HSE06 gives Pd2Ni3GeSi3(010) surface (space group Amm2, No. 38) (10.7 Å thick layer) a calculated bandgap energy of 0.0 eV.

LDA predicts that the Zr(Ti) defect in Ti2InN MAX phase (1 in every 16 substituted) has a N(E) within ~0.4 eV of EF of 0.529 states/eV per atom.

optB88-vdW gives Pd5SnP (space group P4/mmm, No. 123) a N(E) within ~0.4 eV of EF of 0.412 states/eV per atom.

r2SCAN+D3(BJ) gives the Cd(Zn)^{×} defect (site 1 of 5) in Cd2Zn5S6Se (space group R3m, No. 160) (supercell of 42 atoms) a calculated largest Eg near the Fermi energy of 1.306 eV and a calculated energy of the lowest unoccupied state relative to the highest occupied state of 1.306 eV.

PET-OMat-S (machine-learned potential) predicts that MnNi2Cu (space group I4/mmm, No. 139) has a Hill shear modulus of 72.67 GPa, an E_VRH of 167.9 GPa, an elastic tensor component C11 of 134.7 GPa, an elastic tensor component C12 of 32.69 GPa, an elastic tensor component C13 of 66.38 GPa and an elastic tensor component C33 of 138.1 GPa.

HSE06 gives the N(i)^{×} defect in La8SiSb5 (space group I-4, No. 82) (supercell size: 28 atoms, reference: pure elements) (remark: doubtful: it includes the strain energy of another functional's geometry) a formation enthalpy of -1.6 eV.

PBEsol gives the Ga(Al) defect in Sc3AlO (space group Pm-3m, No. 221) (1 in every 8 substituted) a substitutional energy of -0.4 eV.

PBEsol predicts that a neutral Cr vacancy in Mn2Cr3GaS8 (space group R-3m) (28-atom cell) has a total spin magnetic moment of the cell of 2.032 Bohr magnetons and a maximum atom-resolved spin moment of 3.580 Bohr magnetons.